Simulation summary

According to r²SCAN+rVV10, face-centered cubic Au(100)/cubic MgSe2(100) has a shortest distance across the interface of 2.53 Å and an interfacial dipole shift of 0.537 eV.
According to r²SCAN+rVV10, half-Heusler DyNiSb(100)/rhombohedral double perovskite Ba2BiSbO6(01-12), fit 3 has a shortest distance across the interface of 2.11 Å.
According to r²SCAN+rVV10, P4/mmm TiAl(101) on Fm-3m BaTe(100) has a shortest distance across the interface of 2.89 Å and an interfacial dipole shift of 1.45 eV.
According to r²SCAN+rVV10, Pm-3m CoAl(110) on P63mc CdS(11-20) has a shortest distance across the interface of 2.25 Å and an interfacial dipole shift of 0.643 eV.
At the r²SCAN+rVV10 level, hexagonal YB2(10-10)/rhombohedral Bi2Te2Se(0001) shows a shortest distance across the interface of 2.21 Å and an interfacial dipole shift of 0.265 eV.
According to r²SCAN+rVV10, 3C-Ag(100)/matlockite-type CaHBr(001) has a shortest distance across the interface of 3.11 Å and an interfacial dipole shift of 0.671 eV.
According to r²SCAN+rVV10, MAX-phase V2GaC(0001)/cubic BeSe(110) has a shortest distance across the interface of 2.31 Å and an interfacial dipole shift of 0.748 eV.
At the r²SCAN+rVV10 level, rutile-type IrO2(100)/orthorhombic ZrGeTe4(010) shows a shortest distance across the interface of 2.08 Å and an interfacial dipole shift of 1.58 eV.
According to r²SCAN+rVV10, B2 NdCd(111)/trigonal SrMg2N2(0001) has a shortest distance across the interface of 2.35 Å and an interfacial dipole shift of 0.444 eV.
At the r²SCAN+rVV10 level, monoclinic Pt6Si5(001)/cubic BeS(111)B shows a shortest distance across the interface of 2.20 Å and an interfacial dipole shift of 0.692 eV.
At the r²SCAN+rVV10 level, Pmmn Cu3Sn(100) on I41/amd TiO2(101) shows a shortest distance across the interface of 2.03 Å and an interfacial dipole shift of -0.399 eV.
According to r²SCAN+rVV10, I4/mcm SrS2(112) on Ia-3d Y3Al5O12(110) has a shortest distance across the interface of 2.27 Å.
At the r²SCAN+rVV10 level, Fm-3m Au(100) on Fm-3m LiF(100), fit 2 shows a shortest distance across the interface of 2.91 Å and an interfacial dipole shift of 0.749 eV.
At the r²SCAN+rVV10 level, Fm-3m KBr(100) on Fd-3m Si(111) shows a shortest distance across the interface of 2.45 Å.
At the r²SCAN+rVV10 level, orthorhombic WTe2(001)/tetragonal SrHBr(001) shows a shortest distance across the interface of 3.74 Å and an interfacial dipole shift of 0.0218 eV.
According to r²SCAN+rVV10, bct In(101)/rhombohedral MgPSe3(0001) has a shortest distance across the interface of 3.58 Å and an interfacial dipole shift of -0.0839 eV.